With r²SCAN+rVV10, we obtain for BaPd2Bi [Pmmn, No. 59] a formation energy of -0.67 eV per atom.

With r²SCAN, we obtain for Ca2In3 [Fdd2, No. 43] a states at the Fermi level of 0.39 per eV per atom.